First-principles data

| Crystal | Symmetry | Method | Remark | Enthalpy of formation [eV per atom] |
|---|---|---|---|---|
| MgLaPd2Al | I-4m2 | HSE06 | - | -0.9 |
| CuNb | P6$_3$/mmc | r2SCAN+SOC | - | 0.6 |
| AgScSe$_2$ | P-42$_1$m | SCAN | doubtful: it includes the strain energy of another functional's geometry | -1.2 |
| NaGaIn2I6 | R-3 | r²SCAN | - | -0.8 |
| Al$_2$STe | C2/m | PET-MAD-S 1.6+D3(BJ) (machine-learned potential) | - | -0.7 |
| Ag$_2$GaSnSr | Imm2 | r²SCAN | - | -0.4 |
| Ba$_5$CaO$_{18}$Sr$_2$Ta$_4$ | P-6 | PBEsol | - | -3.0 |
| CsO$_3$Ta | Cmmm | LDA | doubtful: it includes the strain energy of another functional's geometry | -2.9 |
| NbTe$_2$ | P6$_3$/mmc | optB86b-vdW | doubtful: it includes the strain energy of another functional's geometry | -0.4 |
| Fe$_2$NiPb | F-43m | optB88-vdW | - | 0.3 |
| CuRbSe | P6$_3$/mmc | HSE06 | - | -0.8 |
| AsGeLaRu$_2$ | I4mm | PBEsol | - | -0.8 |
| BeHg$_2$O$_3$ | Imm2 | MACE-MPA-0+D3(BJ) (machine-learned potential) | - | -1.1 |
| C$_2$H$_3$HgClN | P2$_1$/m | HSE06+D3(BJ) | doubtful: it includes the strain energy of another functional's geometry | 0.1 |
| BaSr2NiS4 | C2/c | GAM | not the ground state; doubtful: it includes the strain energy of another functional's geometry | -1.3 |
| Sn2OFBr | Cmme | rVV10 | doubtful: it includes the strain energy of another functional's geometry | -1.7 |